Compound; Space group; Theory; Shear modulus [GPa]; E-modulus [GPa]
LiZnAsO4; I-4; r2SCAN+rVV10; 22; 59
cubic Co2TiSi; Fm-3m, No. 225; r2SCAN meta-GGA; 117; 299
cubic Y3BCl3; I4_132, No. 214; r2SCAN meta-GGA; 34; 81
triclinic Ta7Nb8C16Po; P-1, No. 2; r2SCAN meta-GGA; 207; 505